First-principles data

[r2SCAN+rVV10] a shorted capacitor of polar (Pca21) Hf0.5Zr0.5O2 (001) between RuAl(110) electrodes, 8 cation planes thick, ordered alloy, CsCl-type RuAl strained to fit the film, abrupt single-domain model, polarization counted from cubic fluorite, with 1/2 H added for each outermost cation at its top interface, polarized toward the top interface, at the interface that the polarization points toward (remark: not checked against measurements): areal density of contacts from the film's Hf to the electrode's Ru = 7.6 per nm², shortest length of contacts from the film's Hf to the electrode's Ru = 2.75 Å, mean length of contacts from the film's Hf to the electrode's Ru = 3.12 Å, areal density of contacts from the film's Zr to the electrode's Al = 6.3 per nm², shortest length of contacts from the film's Zr to the electrode's Al = 2.89 Å, mean length of contacts from the film's Zr to the electrode's Al = 3.16 Å